Calculated properties

Formula  Space group  System  Theory  Remark  Substitutional energy [eV]
C14 TiZn2  P63/mmc  Ga substituting for Zn (12-fold site), 1 in 24  r2SCAN meta-GGA  -  -0.32
Sr2AgGa4Ge3  C222  In substituting for Ga (site 2 of 3), 1 in 12  DFT-LDA  doubtful: it includes the strain energy of another functional's geometry  0.38
BiSb3Se6  P21/m  Br substituting for Se (site 4 of 6), 1 in 24  PET-OMAD-S (machine-learned potential)  -  -0.36
ZrNiZn₃  P1̄  Zn-site Al (6-fold site), 1-in-18 replacement  DFT (PBEsol)  -  -0.42
W₂IrCo  P4/mmm  Co-site Fe, 1-in-8 replacement  r2SCAN+rVV10  -  0.58
InGaZnO₄ (IGZO)  R3m  Zn-site Be, 1-in-7 replacement  PET-OMat-S (machine-learned potential)  -  -1.80
Ca2PtAu  Fm-3m  Na substituting for Ca, 1 in 16  MS0  doubtful: it includes the strain energy of another functional's geometry  1.18
In₃Ga₃B₂As₈  Pm  In-site Si (site 1 of 3), 1-in-6 replacement  r2SCAN+D3(BJ)-ATM  doubtful  1.00
Tl₂ZrBr₆  C2/m  Tl-site Zn, 1-in-8 replacement  HSE06 hybrid DFT  doubtful: it includes the strain energy of another functional's geometry  1.83
In3GaSe4  Cm  Pb substituting for In (site 3 of 3), 1 in 12  rVV10  doubtful: it relaxed to a cell whose proportions differ from the given one's by over 8%  1.05
Cr₂₃C₆  Fm3̄m  Cr-site vanadium (12-fold site), 1-in-23 replacement  r2SCAN meta-GGA  -  -0.58
cuprite cuprous oxide  -  Cu-site In, 1-in-32 replacement  r2SCAN meta-GGA  -  0.16
Sc₆RuTe₂  P31m  Te-site Se, 1-in-6 replacement  PET-OMat-S (machine-learned potential)  -  -0.39
MnGaGe  P4/nmm  Ge-site As, 1-in-8 replacement  r2SCAN+rVV10  doubtful: it includes the strain energy of another functional's geometry  -0.16
PtSeTe  C2/m  Ga substituting for Pt (next to 6 Se), 1 in 12  optB88-vdW  doubtful: it includes the strain energy of another functional's geometry  -0.48
Y₄Pd₂Ag  R3̄m  Pd-site Co, 1-in-8 replacement  r2SCAN meta-GGA  -  1.74